Computed values

CaSO4 (space group P6422, No. 181) | r²SCAN | avg. on-site spring constant k of Ca 114 N/m | avg. on-site spring constant k of S 1270 N/m | avg. on-site spring constant k of O 370 N/m
Ta6Zn7 (space group R-3m) | r²SCAN | avg. on-site spring constant k of Ta 193 N/m | avg. on-site spring constant k of Zn 142 N/m
InFeAg2O4 (space group P-3m1, No. 164) | r2SCAN+U | avg. on-site spring constant k of Ag 128 N/m | avg. on-site spring constant k of Fe 180 N/m | avg. on-site spring constant k of In 312 N/m | avg. on-site spring constant k of O 188 N/m
SnPtS (space group Pca21, No. 29) | r²SCAN | avg. on-site spring constant k of Pt 217 N/m | avg. on-site spring constant k of Sn 192 N/m | avg. on-site spring constant k of S 154 N/m